DFT results

Compound & Symmetry & Case & Method & Relative energy taking the Imm2 atomic ordering with 40% unlike-species pairs as zero [meV per atom] \\
\hline
BeHgZn3Se5 & C2 & Imm2 order with 20% unlike pairs & DFT-HSE06 & -1.873 \\